PBEsol+DMFT at 600 K, paramagnetic predicts that La2Be2MnO7 (space group P21212) (double counting: following, kelvin: 600) has a DMFT band gap in the paramagnetic phase of 1.2 eV, a largest persistent on-site moment along one axis in the paramagnetic DMFT solution of 2.9 μB and a largest instantaneous local magnetic moment along one axis from DMFT of 3.10 μB.
HSE06 hybrid DFT predicts that NaLi3(SO4)2 (space group C2) has a cell volume per atom of 12 Å3/atom.